Crystal, Space group, Case, Method, Remark, Result
a-InGaZnO₄ (cooling rate 270 K/ps), -, "O atom (neighbours Ga at 1.78 Å (which has 4 O), Zn at 1.93 Å (4 O), In at 2.21 Å (5 O); 4.03 Å from the defect) at an O vacancy holding one H (charge 0; as H on metal; the missing O was bonded to 1 In, 1 Ga and 2 Zn; nearest metals Ga at 1.8 Å, Zn at 2.1 Å, In at 2.4 Å, Zn at 2.6 Å and Ga at 2.6 Å)", r2SCAN, not checked against measurements; a learned potential made the glass; this form is never the stable one in HSE06, ¹⁷O isotropic hfcc -25.3 MHz; principal ¹⁷O hyperfine coupling constant of smallest magnitude -14.2 MHz; oxygen-17 principal hyperfine parameter A of intermediate magnitude -14.4 MHz; largest-magnitude ¹⁷O A-tensor principal component -47.3 MHz
NbGe2, P6222, r2SCAN structure, LAK + Boltzmann transport with a constant mean free path, the same calculation in r2SCAN missed its lab check, n_H(295 K) from the magnitude of the mean Hall coefficient 2.70 ×10²² cm⁻³; Hall mobility at 295 K normalized to a 1 nm mean free path 1.26 cm²/(V s)
a free-standing (110) film of 4 cation layers cut from non-polar orthorhombic (Pbcn) ZrO2, -, "indexed on a 5.0 × 5.6 × 5.2 Å cell, with 3 H2O taken up on each face per 39 Å² cell", r2SCAN+rVV10, not checked against measurements; the Pbcn crystal isn't quite a minimum; it may have no barrier to the lower form; only metastable, average M–OH bond length for surface OH coordinated to 2 cations 2.18 Å; mean Bader charge q_B of surface OH species shared by 2 metal centres -0.70 e; average M–OH bond length for surface OH coordinated to 3 cations 2.32 Å; mean Bader charge q_B of surface OH species shared by 3 metal centres -0.72 e; average charge from Bader analysis for surface H₂O not attached to any cation 0.00 e
"hexagonal SiC (4H, P6₃mc) with 3.0×10²¹ Sn atoms/cm³ occupying 6.25% of the Si positions", -, "periodic supercell, dopant charge state q = 0, h site next to 4 C, undoped r2SCAN cell parameters, site point group 3m, SOC not included", LAK on r2SCAN geometries, "not checked against measurements; another form is close in energy, and other methods may prefer it", "zone-folding-corrected conduction-band group velocity relative to the undoped band's, at the Fermi level that one electron per dopant would give 0.96; unfolded CB spectral weight at E_F assuming 1 e⁻ per dopant 94 %; Sn character of the conduction band at the Fermi level corresponding to one electron per dopant 3.4 %; host CB weight on the substitution site before doping (at E_F for one electron per dopant) 4.7 %"
gas-phase reaction CoCp2 + Si(OH)4 → Co(OSi(OH)3)Cp + CpH, -, "second reactant: a molecular model of a silanol, in a model with no Si-H; surface modeled: silica", PW6B95-D3(BJ)//ωB97X-D3(BJ), not checked against measurements; the saddle lies below the separated products, "Δ‡H at 298 K (quartet path, vs. separated reactants) 61.9 kJ mol⁻¹"
aqueous-phase scission of the germanium–silicon bond in GeH(SiH₃)F-SiH₃ (a molecular model for SiGe) by the F⁻ ion, -, "explicit solvation by 3 further H2O, 1 mol dm⁻³ etchant, by an associative mechanism", ωB97M-V/SMD//B3LYP-D4, this method missed its lab check, "G_rel of the reactant complex (RC) at 25 °C, with the infinitely separated reactants set to zero 23.6 kJ mol⁻¹; Gibbs energy of activation Δ‡G for TS1 measured from the isolated reactants (formation of the Ge-F bond, 25 °C) 28.6 kJ mol⁻¹; Gibbs free energy of the first intermediate (adduct) relative to the separated reactants at 25 °C 10.9 kJ mol⁻¹; relative free energy of the bond-cleaved second intermediate bearing a new group on its center (25 °C, sum of isolated reactants set to zero) 137.6 kJ mol⁻¹; Gibbs free energy of TS3 (H transfer) relative to the separated reactants at 25 °C 143.3 kJ mol⁻¹; G_rel of the product complex (25 °C, reference: infinitely separated reactants) -4.1 kJ mol⁻¹"
intrinsic stacking fault (ISF) on (111) in random fcc Ag₀.₂₅Au₀.₇₅, -, without solute segregation, PBEsol on r2SCAN geometries, the same calculation in r2SCAN missed its lab check, planar fault energy 27.2 mJ/m²
substitutional nitrogen impurity (N_O) in amorphous In-Ga-Zn-O of composition In:Ga:Zn = 1:4:1, -, "defect charge 0, two Ga–N bonds of 1.88 and 1.89 Å and one Zn–N bond of 1.97 Å", r2SCAN, a learned potential made the glass, QTAIM charge of that N atom -1.15 e
wurtzite AlN with Si on 2.08% of the cation sites and C on 2.08% of the anion sites, -, "zero external stress, random alloy modelled by one Al₄₇SiCN₄₇ SQS, no domain walls", HSE06, not checked against measurements, elastic stiffness C11 408 GPa; elastic stiffness C12 140 GPa; elastic stiffness C13 109 GPa; elastic stiffness C33 381 GPa; elastic stiffness C44 123 GPa
gaseous TaHF2, -, name: difluorohydridotantalum, PBE0-D3(BJ)//ωB97X-D3(BJ), not checked against measurements, vertical detachment energy (VDE) of the anion 0.81 eV
otherwise bare Al₀.₂₅Ga₀.₇₅N(10-10), -, "reaction Mg(C5H5)2(g) + NH2* → NH(MgC5H5)* + C5H6(g) (exchange with a surface group; the two bonds swap partners) at a surface Ga atom, H on an adjacent N, 1.29 nm² surface cell", r2SCAN+rVV10, crowded by its periodic images; one random arrangement of the alloy; the saddle covers only a later part of the step, "transition-state interatomic distance of the Mg–N bond made in the reaction 2.02 Å; transition-state interatomic distance of the C–H bond made in the reaction 1.20 Å; TS bond length r(Mg–C), shortest of 5 bonds broken in the reaction 3.16 Å; TS bond length r(Mg–C), longest of 5 bonds broken in the reaction 3.91 Å; TS bond length of the N–H bond that is cleaved 1.72 Å; lower bound on the size of the imaginary frequency along the reaction coordinate at the TS 264 cm^-1"
bare Mo(110) slab, -, "MoO2Br2 adsorbed on a full inhibitor layer of acetic acid (bound by AcOH → C2H3O* + O* + ½ H2; 3.9 per nm²), less one molecule per cell,, 1.54 nm² periodic slab, gas held at 10 Pa", transition-state theory on optB88-vdW//r2SCAN+rVV10, not checked against measurements; with estimated vibrations, "log10 of the equilibrium fractional coverage by the intact molecule at 400 °C, ignoring reactions 0.0"
CH₂CHCCH₂ adsorbed on the Rh(211) surface, -, -, rev-vdW-DF2, -, shortest C–Rh bond length between adsorbate and surface 2.08 Å; longest carbon-hydrogen bond length in the adsorbate 1.11 Å; d_max(C-C) within the adsorbate 1.48 Å
amorphous SiO2 with 4.1 OH per nm², -, "reaction MoF6 → MoF5* + F* at a full inhibitor layer of trimethoxy(propyl)silane (bound by Si(nPr)(OMe)3 + H* → SiC5H13O2* + CH4O; 2.8 per nm²), less one molecule per cell,, 1.45 nm² cell", rev-vdW-DF2//r2SCAN+rVV10, "not checked against measurements; a product has no bond to the surface, and might desorb; one patch of a glass that a learned potential made; the slab has a lower form", "reaction energy to the adsorbed products, relative to the separated reactants -1.12 eV"
Al(CH3)2 adsorbed on Al-terminated θ-CuAl2(001) precovered with 15.7 Al per nm², -, A = 1.46 nm², rev-vdW-DF2, this method missed its lab check on clean surfaces, "formation energy with Al(s), CH₄(g) and H₂(g) as reference states 0.66 eV; ΔΔE_ads vs. clean surface (positive = weaker binding) -0.11 eV"
bare W(110) slab, -, "reaction Mo(NtBu)2(NMe2)2 → Mo(NtBu)(NMe2)2* + NtBu* (Mo(NtBu)2(NMe2)2 = bis(tert-butylimido)bis(dimethylamido)molybdenum) at a full inhibitor layer of butanethiol (bound by BuSH → C4H9* + S* + ½ H2; 2.7 per nm²), supercell area of 1.48 nm²", r2SCAN+rVV10, "not checked against measurements; the inhibitors move aside, over an unknown barrier", "reaction energy to the adsorbed products, relative to the separated reactants 1.09 eV"